Calculated properties

ZrMoO5 (C2/c, monoclinic), substitutional hydrogen impurity at the oxygen site (H_O) (site 2 of 3), 1 in 20
functional: PBEsol+DMFT
largest lasting moment of a d shell in the paramagnet: 0.895 μB
largest instantaneous moment of a d shell: 1.699 μB

RuIr2Co2, (0001) thin film, about 10 Å thick (on the ordered crystal's own axes)
functional: PBEsol+DMFT
largest lasting moment of a d shell in the paramagnet: 0.575 μB
largest instantaneous moment of a d shell: 1.574 μB
mass enhancement of the quasiparticles: 1.598

K2MnSe2 (Ibam, orthorhombic), substitutional copper impurity at the manganese site (Cu_Mn), 1 in 6
functional: PBEsol+DMFT
remark: not the ground state
largest lasting moment of a d shell in the paramagnet: 4.761 μB
largest instantaneous moment of a d shell: 4.786 μB

PtPd2Te6 (P-3m1, trigonal)
functional: PBEsol+DMFT
largest lasting moment of a d shell in the paramagnet: 0.037 μB
largest instantaneous moment of a d shell: 0.822 μB

ScFe6Ge6 (P6/mmm, hexagonal), (10-11) facet, 7.5 Å film
functional: PBEsol+DMFT
remark: not the ground state
largest lasting moment of a d shell in the paramagnet: 2.074 μB
largest instantaneous moment of a d shell: 2.471 μB

TiMo2NbS8 (Imm2, orthorhombic), neutral sulfur monovacancy (V_S) (site 3 of 4), 24-atom cell
functional: PBEsol+DMFT
largest lasting moment of a d shell in the paramagnet: 0.281 μB
largest instantaneous moment of a d shell: 1.773 μB

Co3Ga2Al2 (R-3m, rhombohedral), (0001) facet, 6.4 Å film
functional: PBEsol+DMFT
largest lasting moment of a d shell in the paramagnet: 0.162 μB
largest instantaneous moment of a d shell: 1.355 μB
mass enhancement of the quasiparticles: 1.268

NiTl2OsO6 (Fm-3m), Ga substituting for Ni, 1 in 4
functional: PBEsol+DMFT
remark: not the ground state
largest lasting moment of a d shell in the paramagnet: 1.864 μB
largest instantaneous moment of a d shell: 1.912 μB